DFT results

crystal, space group, system, theory, remark, result
tetragonal Co2ZnGe, #123, "Ni incorporated on the Co sublattice, 1 in 16", r²SCAN, -, spin polarization near E_F 5.37 %; total spin moment m_s of the cell 8.721 μB; maximum local spin moment 0.826 μB
Sr2SbSnP, P-1, "Cd substituting for Sb, 1 in 6", PBEsol, doubtful, total spin moment m_s of the cell 0.330 μB
MgHgZn3Te5, Cm, "neutral Mg-on-Zn antisite (site 2 of 3), 30-atom cell", r²SCAN, -, mean radial shift ⟨Δr⟩ of the defect's first neighbours (negative if inward) 0.106 angstrom; max. displacement of host atoms 0.110 angstrom
(11-20) hexagonal TiNbAlN surface, #187, 7.5 Å film, r²SCAN, -, electron work function 3.38 eV
trigonal CsK2ScP2O8, #164, "Ca incorporated on the K sublattice, 1 in 4", PET-OMat-S (machine-learned potential), -, substitution energy 0.13 eV
monoclinic Sr2ZrSnO6, #14, -, PBEsol, -, Hill-averaged shear modulus G_H 84.34 GPa; VRH-averaged elastic modulus E 214.8 GPa; ν_H 0.273; aggregate compressional wave velocity V_P 6.741 km/s; transverse wave speed c_T in a polycrystalline solid 3.766 km/s
tetragonal Na4UO5, #87, "Nb incorporated on the U sublattice, 1 in 4", TASK, -, calculated width of the largest electronic gap close to E_F 2.582 eV; calculated occupied-unoccupied gap 0.000 eV
tetragonal Zr3GeO8, #121, "Re incorporated on the Zr sublattice (4-fold site), 16.7% Re", r2SCAN+D3(BJ)-ATM, -, calculated width of the largest electronic gap close to E_F 1.421 eV; calculated occupied-unoccupied gap 1.421 eV
(010) monoclinic Fe2P2O7 surface, #12, 4.0 Å film, optB88-vdW, -, maximum local spin moment 3.609 μB
Hf2TiSe6, -, freestanding sheet, PBEsol, -, calculated width of the largest electronic gap close to E_F 0.214 eV; calculated occupied-unoccupied gap 0.214 eV
hexagonal Sc4P3Te, #194, "S incorporated on the P sublattice (site 1 of 2), 1 in 18", r²SCAN, -, "near-Fermi-level density of states (DOS, window half-width ≈ 0.4 eV) 0.299 states/eV per atom"
monoclinic CuAg3Bi2O6, #7, -, HSE06, -, CBM effective mass 1.69 m_e
hexagonal La3Rh2PtSn3, #189, -, HSE06, doubtful: it includes the strain energy of another functional's geometry, ΔH_f -1.10 eV per atom
monoclinic Fe5Al6, #12, -, PBEsol, -, cell parameter a 7.091 angstrom; length of lattice vector b 11.80 angstrom; c lattice constant 3.977 angstrom
(110) tetragonal MgPt8 surface, #139, 17.6 Å film, HISS, -, calculated electronic band gap 0.00 eV
trigonal Mg3FeAl9Si5, #157, -, PBEsol, -, "near-Fermi-level density of states (DOS, window half-width ≈ 0.4 eV) 0.258 states/eV per atom"